The band of the O-H stretch of OH bonded to Hf (the 3rd highest in wavenumber of 3 such; one mode per cell) at the reacting site before the step Hf-O-H* + AlMe3 → Hf-O-AlMe2* + CH4 (earlier: HfCl4 binds at O-H and loses Cl as HCl, then H2O replaces the grafted group's Cl with OH, releasing HCl (three times)) on α-cristobalite SiO2(101) with 4.9 single silanols per nm² (1.6 nm² cell) was studied in r²SCAN+rVV10 (remark: not checked against measurements), where its IR intensity per cell with the field normal to the surface equals 19 km/mol.